compound, case, theory, remark, result
interstitial H near the interface of Si3N4 on the polar faces of GaN, "2.3 Å into the GaN from interface 1, the Ga face, (0001), of GaN against Si3N4, bonded to 1 N at charge +1, bonded to 2 Ga at charge -1", HISS, one site in one model; one charge is only metastable; the same calculation in HSE06 missed its lab check, +1/0 trap level above the GaN valence band edge 4.31 eV
substitutional N on the O site near the interface of SiO₂ on the polar faces of GaN, "6.0 Å into the amorphous SiO2 from interface 2, the N face, (000-1), of GaN against SiO2, at a site bonded to 2 Si", HISS, one site in one model; includes a wider rearrangement of the stack; not converged with the cell's size; the same calculation in HSE06 missed its lab check, +3/+2 trap level above the GaN valence band edge 1.06 eV; +2/0 trap level above the GaN valence band edge 1.54 eV